DFT results

- isolated neutral Se–Xe diatomic system, minimum-energy electronic state among those found: scalar-relativistic r2SCAN energy of the next electron configuration found above the lowest at 0.3 Å separation 0.59 eV, energy of the next electron configuration found above the lowest at 0.35 Å separation 0.23 eV, energy of the next electron configuration found above the lowest at 0.4 Å separation 0.21 eV, energy of the next electron configuration found above the lowest at 0.5 Å separation 0.10 eV, energy of the next electron configuration found above the lowest at 0.7 Å separation 0.18 eV, energy of the next electron configuration found above the lowest at 2.6 Å separation 0.22 eV
- unsaturated Ga bond with As_2O back-bonds near the interface of Al2O3 on cation-terminated In0.5Ga0.5As(001), 0.5 Å into the In0.5Ga0.5As from interface 2, the lower cation-terminated (001) face of In0.5Ga0.5As against Al2O3, total charge +1, reaction: Ga-H + H on an anion → bare Ga + H2: HSE06 (remark: one path at one site in one model; not checked against measurements) reactant-state energy relative to the separated neutral dangling bond, H2 gas molecule and hole at the top of the In0.5Ga0.5As valence band -1.71 eV, transition-state energy relative to an isolated neutral dangling bond, gas-phase H2 and a hole at the valence-band maximum of In0.5Ga0.5As -0.80 eV, energy of the reaction end point, taking the isolated charge-neutral dangling bond plus H2(g) plus a hole at the In0.5Ga0.5As VBM as zero -1.10 eV
- bare Cu(111), reaction CoCp2 → Co(C5H5)* + C5H5* (CoCp2 = bis(cyclopentadienyl)cobalt) at a full inhibitor layer of acetylacetone (enol) (bound by Hacac → C5H7O2* + ½ H2; 2.7 per nm²), 1.48 nm² cell: optB88-vdW//r2SCAN+rVV10 (remark: not checked against measurements; a spectator ligand has slipped on or left its metal; from a constrained structure, not a true saddle; the inhibitors move aside, over an unknown barrier) apparent barrier (transition state vs. separated reactants) 0.98 eV, activation barrier from the adsorbed state 1.89 eV, transition-state energy difference between the inhibited and uninhibited surfaces (inhibited − uninhibited, each at its best site) 0.36 eV
- dried amorphous SiO2, with strained, exposed Si and 1.4 free OH per nm², reaction MoCl5 → MoCl4* + Cl* (opening one of the surface's Si-O bonds), 1.45 nm² cell, gas at 10 Pa: transition-state theory on rev-vdW-DF2//r2SCAN+rVV10 (remark: this method missed its lab check on sticking probabilities; an upper limit; no saddle was found; one patch of a glass that a learned potential made; the slab has a lower form) log10 of the net rate per site in s⁻¹ at 150 °C, ignoring competing reactions 4.2, log10 of the net rate per site in s⁻¹ at 250 °C, ignoring competing reactions 4.1, log10 of the net rate per site in s⁻¹ at 350 °C, ignoring competing reactions 4.1, log10 of the net rate per site in s⁻¹ at 450 °C, ignoring competing reactions 4.0
- beta-silicon nitride, Si-vacancy pair (SiN–VN), N sites with 3 Si ligands, mean bond length 1.74 Å, and 3 Si ligands, mean bond length 1.74 Å, net spin moment 0 μB when the charge is 0 and 1 μB when it is -1, metastable geometry at charge 0: DD-r2SCAN (remark: one charge is never the lowest (negative U); such values missed their lab check) lattice relaxation energy in charge state 0, starting from the relaxed structure of charge state -1 0.76 eV, Huang–Rhys factor on the q = 0 potential energy surface, starting from the q = -1 structure 18, effective phonon energy ħΩ in charge state 0, along the 0/-1 configuration coordinate 34 meV, lattice relaxation energy in charge state -1, starting from the relaxed structure of charge state 0 0.78 eV, Huang–Rhys factor on the q = -1 potential energy surface, starting from the q = 0 structure 19, effective phonon energy ħΩ in charge state -1, along the 0/-1 configuration coordinate 32 meV
- the gas-phase dissociative ionization e⁻ + IrO2Br2 → IrOBr2⁺ + O + 2 e⁻: r2SCAN-D4//ωB97X-D3(BJ) (remark: not checked against measurements) thermochemical threshold E_th(0 K) 12.80 eV
- overlayer of Cl atoms on β-Mo2N(001) (mixed Mo/N termination), lateral cell area: 1.08 nm²: RPBE//rev-vdW-DF2 (remark: not checked against measurements; a forced packing, past saturation) integral formation energy per adsorbate at 12.0 nm⁻², referred to gaseous Cl2 -1.20 eV
- tetragonal P42/nmc ZrO2 with Si substituting 9.38% of the cations, zero pressure, one Zr29Si3O64 SQS: PBEsol (remark: not checked against measurements; the tetragonal cell is distorted, and is tetragonal only on average; the cell is held, and may deform if free) mean electronic dielectric constant 5.36
- the gas-phase dissociative ionization e⁻ + SeF6 → SeF5 + F⁺ + 2 e⁻: PBE0-D3(BJ)//ωB97X-D3(BJ) (remark: not checked against measurements) thermochemical threshold E_th(0 K) 20.91 eV
- cubic niobium (Im-3m, #229), free-standing 0.83 nm diameter [110] nanowire, 14-atom repeat unit, axial transport at 300 K: r2SCAN (remark: not checked against measurements; magnetic here, unlike the bulk, perhaps spuriously; functionals differ widely on its moments) ballistic conductance G_b with E_F shifted by -0.2 eV 5.09 G₀, ballistic conductance G_b with E_F shifted by -0.1 eV 5.26 G₀, ballistic conductance G_b with E_F shifted by +0.1 eV 5.15 G₀, ballistic conductance G_b with E_F shifted by +0.2 eV 5.25 G₀
- Ga2O3 (amorphous), Ga atom (bonded to 4 O; 2.41 Å from the defect) at interstitial H (charge -1; as a hydroxyl; nearest metals Ga at 2.4 Å, Ga at 2.6 Å, Ga at 2.7 Å, Ga at 2.8 Å and Ga at 2.9 Å): r2SCAN (remark: not checked against measurements; a learned potential made the glass; metals trap two of the electrons, and in HSE06 such forms are almost never as stable as charge +1; includes a lasting rearrangement of the glass; without the cell's charged background, about 0.2 eV higher per unit of positive charge; with the core hole its sign may differ) initial-state Ga 1s core-level shift (CLS) from the mean Ga binding energy in the defect-free film -0.17 eV, initial-state Ga 1s core-level binding energy shift relative to the same atom in the defect-free structure -0.53 eV
- non-crystalline HfO2 with 6.7 surface OH groups per square nanometer, reaction SiMe3(NMe2) → SiMe3* + NMe2* (with further changes of bonds; SiMe3(NMe2) = (dimethylamino)trimethylsilane), slab cell with a surface area of 1.19 nm²: HSE06-D3(BJ)//r2SCAN+rVV10 (remark: not checked against measurements; one patch of a glass that a learned potential made; other bonds change too) reaction energy from the separated reactants to the adsorbed products, with the surface annealed -1.51 eV
- H_i in a-In-Ga-Zn-O (In:Ga:Zn = 2:3:1), independent structural model 7 with 174 atoms: HSE06 (relaxed in HSE06) (remark: a learned potential made the glass; not checked against measurements; the RPA puts such levels lower in energy) +1/-1 charge-state transition level measured downward from the CBM (each charge at its preferred site, non-hydride configurations excluded at -1) -0.73 eV, E_c − E(+1/-1), lowest-energy site for each charge state -0.65 eV
- amorphous oxide of Ga and Zn in the atomic ratio 1:2, Zn atom (neighbours O at 1.88, 1.91 and 1.92 Å; nearest metal Zn at 2.79 Å; 2.1 Å from the defect) at an O vacancy (charge +1; the missing O was bonded to 1 Ga and 3 Zn; nearest metals Zn at 2.0 Å, Zn at 2.1 Å, Zn at 2.3 Å, Zn at 3.0 Å and Ga at 3.0 Å): r2SCAN (remark: a learned potential made the glass; this form is never the stable one in HSE06) s-like net spin within the atom's PAW radius 0.011 electrons, p spin population ρ_p inside the atom's PAW sphere 0.027 electrons, local d spin magnetization in the PAW sphere 0.024 electrons
- zinc-blende GeSi (F-43m), Ca on Si's site, ordered model, neutral, Ca relaxed off the site: PBEsol (partly with r2SCAN force constants) + T-matrix and Boltzmann transport (remark: the same calculation in r2SCAN missed its lab check; rough, as its electronic state depends on the k-points; the real, disordered material conducts heat much less well; rough, as an atom is too loosely held to be harmonic; rough, as it relaxed to another structure than r2SCAN's; that move may be an artifact of one k-point; rough, as its distortion may be an artifact of one k-point; sensitive to a small gap between the defect's levels) defect concentration for a 10% reduction in lattice thermal conductivity at 300 K 4.7e+17 per cm³, defect concentration for a 50% reduction in lattice thermal conductivity at 300 K 9.6e+18 per cm³
- clean TiN(100) surface, bis(cyclopentadienyl)dihydridomolybdenum adsorbed on a full inhibitor layer of butanethiol (bound by BuSH → C4H9S* + ½ H2; 5.6 per nm²), slab cell with a surface area of 1.78 nm²: rev-vdW-DF2//r2SCAN+rVV10 (remark: not checked against measurements; the reference layer relaxed to a lower form) energy change on adsorption of the intact molecule (negative if bound) -0.35 eV
- the gas-phase dissociation ReO3F → ReO3 + F: CCSD(T)//ωB97X-D3(BJ) (remark: not checked against measurements; some of this molecule's thresholds have a large triples correction) bond dissociation energy at 0 K 5.38 eV
- gaseous TiI4, name: titanium tetraiodide: ωB97M-V//ωB97X-D3(BJ) proportion of I 5p character in the vertically ionised molecular orbital 100 %, rms radius of the hole orbital for vertical ionization 2.8 Å
- gaseous SiHBrI, name: bromoiodosilyl radical: B2GP-PLYP-D3(BJ)//ωB97X-D3(BJ) adiabatic ionization energy 7.45 eV
- zinc blende AlN with Mg on 8.33% of the cation sites and Ti on 8.33% of the cation sites, stress-free, one quasi-random Al40Mg4Ti4N48 cell: HSE06 on r2SCAN+rVV10 geometries (remark: this method missed its lab check) calculated band gap E_g (counting any defect levels) 3.0 eV
- tetragonal titanium trialuminide (I4/mmm, #139), In diffusing by the vacancy mechanism, substitutional on the Al site, paired with V_Al: r2SCAN (remark: not checked against measurements; an upper bound; activation energies built on it missed their lab check) activation energy for migration within the (001) plane 0.98 eV, upper bound on the 3D migration barrier 1.50 eV, maximum saddle-point energy of the dopant-moving jumps, with the lowest dopant–vacancy pair as zero 0.76 eV
- InGaZnO4 (R3m) with Ge on 11.1% of the Zn sites (1.4×10²¹ cm⁻³), crystal with Ga and Zn in separate layers, periodic array of neutral dopants, at the undoped r2SCAN lattice, no spin-orbit coupling: LAK on r2SCAN geometries (remark: not checked against measurements) E_F − E_C (rigid-band approximation, undoped host at the same electron concentration) 1.848 eV, DOS(E_F) of the pristine host under equivalent rigid-band electron doping 3.1e+21 per eV per cm³
- amorphous In-Ga-Zn oxide (In:Ga:Zn = 1:2:1), O atom (bonded to 2 In, 1 Ga and 1 Zn at 1.91 to 2.29 Å), defect-free, quenched sample 3: HSE06 on r2SCAN geometries (remark: such values missed their lab check; a learned potential made the glass) oxygen-17 quadrupolar coupling C_Q -3.96 MHz
- substitutional Sb on the N site (Sb_N) in freestanding monolayer h-BN: rev-vdW-DF2 (remark: depends on the cell's size; not checked against measurements) formation energy when neutral (from solid Sb and N2 gas) 6.20 eV